* IrSn2 in Fm-3m: PBEsol+SOC DOS near E_F (about ±0.2 eV) 0.457 states/eV per atom, average Fermi velocity 6.708 10⁵ m/s
* W2MoS6 in No. 8, (001) biaxial strain, ε = -1.2%: CHGNet 0.3.0+D3(BJ) (machine-learned potential) V/N 17 Å3/atom
* Hf3Ti2WN6 in No. 6: PET-OMat-S (machine-learned potential) (remark: without LO-TO splitting) highest-frequency Γ mode without LO–TO splitting 600 cm⁻¹
* Na2SrSnO4 in P-6m2, +0.8% uniaxial strain along [0001]: DFT (PBE) (remark: doubtful) hole effective mass m_h* harmonically averaged over directions 2.890 m_e
* rhombohedral graphite (carbon) in No. 166, R-3m configuration 2 prior to optimization: PET-OMat-S (machine-learned potential) (remark: doubtful: it includes the strain energy of another functional's geometry) E − E(P63/mmc) -1.13 meV atom⁻¹
* rock salt titanium nitride in No. 225, [001] axis strained uniaxially by -1.5%: DFT (PBEsol) DOS near E_F (about ±0.2 eV) 0.400 states/eV per atom, average Fermi velocity 7.331 10⁵ m/s, energy relative to the unstrained structure 3.794 meV atom⁻¹, axial stress under uniaxial loading (tensile positive) -9.526 GPa
* Ge2BiSbTe5 in No. 8: MACE-MPA-0 (machine-learned potential) (remark: without LO-TO splitting) highest-frequency Γ mode without LO–TO splitting 157 cm⁻¹
* BiSbTe3, 2D slab, uniaxially strained in-plane by +1.5%, normal to a shortest lattice vector, remaining dimensions unchanged: PBE+D4 ionisation energy 5.2 eV